Calculated properties

| formula | theory | remark | result |
|---|---|---|---|
| a single Zn adatom at a B step (with a triangular microfacet) of Zn(0001) | transition-state theory on RPBE with r2SCAN+rVV10's prefactor | the same calculation in r2SCAN+rVV10 missed its lab check on barriers; only a scale, as the barrier is under 3 kT | hop frequency per pathway on the terrace at 25 °C 4.4e+11 s⁻¹; hop frequency per pathway on the terrace at 100 °C 4.9e+11 s⁻¹; hop frequency per pathway on the terrace at 250 °C 5.5e+11 s⁻¹; hop frequency per pathway on the terrace at 400 °C 5.9e+11 s⁻¹ |
| isolated Pd atom adsorbed at the B-type ledge of Al(111) (triangular microfacet geometry) | transition-state theory on r2SCAN+rVV10 | this method missed its lab check on barriers; the adatom is metastable, as it's lower once it enters or rearranges the surface; only a scale, as the barrier is under 3 kT | hop frequency per pathway on the terrace at 25 °C 2.1e+11 s⁻¹; hop frequency per pathway on the terrace at 100 °C 3.3e+11 s⁻¹; hop frequency per pathway on the terrace at 250 °C 5.4e+11 s⁻¹; hop frequency per pathway on the terrace at 400 °C 7e+11 s⁻¹ |
| a single Mn adatom at an A step (with a square microfacet) of Mg(0001) | transition-state theory on RPBE with r2SCAN+rVV10's prefactor | the same calculation in r2SCAN+rVV10 missed its lab check on barriers; the adatom is metastable, as it's lower once it enters or rearranges the surface; only a scale, as the barrier is under 3 kT | hop frequency per pathway on the terrace at 25 °C 7.9e+11 s⁻¹; hop frequency per pathway on the terrace at 100 °C 8.7e+11 s⁻¹; hop frequency per pathway on the terrace at 250 °C 9.7e+11 s⁻¹; hop frequency per pathway on the terrace at 400 °C 1e+12 s⁻¹ |
| single Zn adatom at a close-packed step of fcc Co(100) | transition-state theory on r2SCAN+rVV10 with RPBE's prefactor | this method missed its lab check on barriers | hop frequency per pathway on the terrace at 25 °C 960000 s⁻¹; hop frequency per pathway on the terrace at 100 °C 2e+07 s⁻¹; hop frequency per pathway on the terrace at 250 °C 6.2e+08 s⁻¹; hop frequency per pathway on the terrace at 400 °C 4.2e+09 s⁻¹ |
| one Fe adatom at the A step of Ru(0001), the step with a square microfacet | transition-state theory on r2SCAN+rVV10 with PBEsol's prefactor | this method missed its lab check on barriers; the slab's magnetism may be an artefact | hop frequency per pathway on the terrace at 25 °C 4e+08 s⁻¹; hop frequency per pathway on the terrace at 100 °C 2.4e+09 s⁻¹; hop frequency per pathway on the terrace at 250 °C 1.9e+10 s⁻¹; hop frequency per pathway on the terrace at 400 °C 5.8e+10 s⁻¹ |
| one Ta adatom at the A step of Ir(111), the step with a square microfacet | transition-state theory on RPBE with r2SCAN+rVV10's prefactor | the same calculation in r2SCAN+rVV10 missed its lab check on barriers | hop frequency per pathway on the terrace at 25 °C 1300 s⁻¹; hop frequency per pathway on the terrace at 100 °C 94000 s⁻¹; hop frequency per pathway on the terrace at 250 °C 1.3e+07 s⁻¹; hop frequency per pathway on the terrace at 400 °C 2e+08 s⁻¹ |
| isolated Ni atom adsorbed at the B-type ledge of Au(111) (triangular microfacet geometry) | transition-state theory on RPBE with r2SCAN+rVV10's prefactor | the same calculation in r2SCAN+rVV10 missed its lab check on barriers; the adatom is metastable, as it's lower once it enters or rearranges the surface | hop frequency per pathway on the terrace at 25 °C 1.8e+10 s⁻¹; hop frequency per pathway on the terrace at 100 °C 4.4e+10 s⁻¹ |
| isolated Pt atom adsorbed at the B-type ledge of Os(0001) (triangular microfacet geometry) | transition-state theory on PBEsol with r2SCAN+rVV10's prefactor | the same calculation in r2SCAN+rVV10 missed its lab check on barriers | hop frequency per pathway on the terrace at 25 °C 510000 s⁻¹; hop frequency per pathway on the terrace at 100 °C 1.1e+07 s⁻¹; hop frequency per pathway on the terrace at 250 °C 3.5e+08 s⁻¹; hop frequency per pathway on the terrace at 400 °C 2.4e+09 s⁻¹ |
| a single Fe adatom at an A step (with a square microfacet) of Hf(0001) | transition-state theory on RPBE with PBEsol's prefactor | the same calculation in r2SCAN+rVV10 missed its lab check on barriers; the program warned about an electronic state; functionals disagree on its spin; the slab's magnetism may be an artefact | hop frequency per pathway on the terrace at 25 °C 1.2e+10 s⁻¹; hop frequency per pathway on the terrace at 100 °C 4.5e+10 s⁻¹; hop frequency per pathway on the terrace at 250 °C 1.9e+11 s⁻¹ |
| In/Pt(100), single adatom at a close-packed step | transition-state theory on RPBE with r2SCAN+rVV10's prefactor | the same calculation in r2SCAN+rVV10 missed its lab check on barriers | hop frequency per pathway on the terrace at 25 °C 190000 s⁻¹; hop frequency per pathway on the terrace at 100 °C 5.6e+06 s⁻¹; hop frequency per pathway on the terrace at 250 °C 2.7e+08 s⁻¹; hop frequency per pathway on the terrace at 400 °C 2.3e+09 s⁻¹ |
| isolated Sn atom adsorbed at the B-type ledge of Ti(0001) (triangular microfacet geometry) | transition-state theory on RPBE with PBEsol's prefactor | the same calculation in r2SCAN+rVV10 missed its lab check on barriers; the adatom is metastable, as it's lower once it enters or rearranges the surface | hop frequency per pathway on the terrace at 25 °C 2.8e+10 s⁻¹; hop frequency per pathway on the terrace at 100 °C 6.6e+10 s⁻¹ |
| one Fe adatom at the A step of Re(0001), the step with a square microfacet | transition-state theory on RPBE with r2SCAN+rVV10's prefactor | the same calculation in r2SCAN+rVV10 missed its lab check on barriers | hop frequency per pathway on the terrace at 25 °C 8.9e+07 s⁻¹; hop frequency per pathway on the terrace at 100 °C 7.1e+08 s⁻¹; hop frequency per pathway on the terrace at 250 °C 7.6e+09 s⁻¹; hop frequency per pathway on the terrace at 400 °C 2.8e+10 s⁻¹ |
| one Ag adatom at the A step of Cu(111), the step with a square microfacet | transition-state theory on r2SCAN+rVV10 | this method missed its lab check on barriers; only a scale, as the barrier is under 3 kT | hop frequency per pathway on the terrace at 25 °C 1.7e+11 s⁻¹; hop frequency per pathway on the terrace at 100 °C 2.5e+11 s⁻¹; hop frequency per pathway on the terrace at 250 °C 4e+11 s⁻¹; hop frequency per pathway on the terrace at 400 °C 5.1e+11 s⁻¹ |
| Co/Mo(110), single adatom at a close-packed step | transition-state theory on PBEsol with r2SCAN+rVV10's prefactor | the same calculation in r2SCAN+rVV10 missed its lab check on barriers; functionals disagree on its spin | hop frequency per pathway on the terrace at 25 °C 670 s⁻¹; hop frequency per pathway on the terrace at 100 °C 56000 s⁻¹; hop frequency per pathway on the terrace at 250 °C 8.7e+06 s⁻¹; hop frequency per pathway on the terrace at 400 °C 1.4e+08 s⁻¹ |
| isolated Hf atom adsorbed at the B-type ledge of Pd(111) (triangular microfacet geometry) | transition-state theory on RPBE with PBEsol's prefactor | the same calculation in r2SCAN+rVV10 missed its lab check on barriers; the adatom is metastable, as it's lower once it enters or rearranges the surface; the slab's magnetism may be an artefact; only a scale, as the barrier is under 3 kT | hop frequency per pathway on the terrace at 25 °C 2.6e+11 s⁻¹; hop frequency per pathway on the terrace at 100 °C 4e+11 s⁻¹; hop frequency per pathway on the terrace at 250 °C 6.5e+11 s⁻¹; hop frequency per pathway on the terrace at 400 °C 8.6e+11 s⁻¹ |
| isolated Ni atom adsorbed at the B-type ledge of Ag(111) (triangular microfacet geometry) | transition-state theory on r2SCAN+rVV10 | this method missed its lab check on barriers; only a scale, as the barrier is under 3 kT | hop frequency per pathway on the terrace at 25 °C 1.6e+11 s⁻¹; hop frequency per pathway on the terrace at 100 °C 2.7e+11 s⁻¹; hop frequency per pathway on the terrace at 250 °C 4.8e+11 s⁻¹; hop frequency per pathway on the terrace at 400 °C 6.7e+11 s⁻¹ |